Rb4CuAu3O8 [Cm] was studied in DFT-PBEsol (remark: doubtful: it relaxed to a cell whose proportions differ from the given one's by over 8%), where its E$_{mix}$ (ref. RbCuO$_{2}$ and RbAuO$_{2}$, both Cmcm) equals 4.760 meV/atom and its harmonic average of the effective mass of holes over crystal directions equals 2.105 m0.
Rb$_{2}$CuAuO$_{4}$ [Amm2, no. 38] was studied in PBEsol+U+D3(BJ) (remark: doubtful: it includes the strain energy of another functional's geometry), where its E$_{mix}$ (ref. RbCuO$_{2}$ and RbAuO$_{2}$, both Cmcm) equals 11.86 meV/atom.